Crystal  Symmetry  Case  Method  Mean outward relaxation of the nearest neighbours around the defect [Å]  Largest host-atom relaxation distance [Å]
NiCu₅Al₂  P4/mmm, no. 123  Cu_{Al}× center (next to 8 Cu and 4 Ni), 32-atom cell  DFT (r2SCAN)  -0.007  0.029